Computed values

Task: estimate the revPBE result for La2AuGe3Si3 [Amm2].
Answer: N(E) within ~0.2 eV of EF 0.320 states/eV per atom

Q: What does GGA-PBE give for PrMn3C2 [P6/mmm] (remark: doubtful)?
A: The N(E) within ~0.2 eV of EF is 0.953 states/eV per atom, the spin polarization near the Fermi level is -69.06 % and the largest local magnetic moment (spin contribution) is 1.743 μ_B.

Q: What does GGA-PBE give for GaAuH₂O₄ [Pm]?
A: The N(E) within ~0.2 eV of EF is 0.317 states/eV per atom.

Task: estimate the LDA result for Cu₂ZnSnSTe₃ [P1] (-3.6% uniaxial strain along [001], other dimensions held) (remark: doubtful).
Answer: N(E) within ~0.2 eV of EF 0.041 states/eV per atom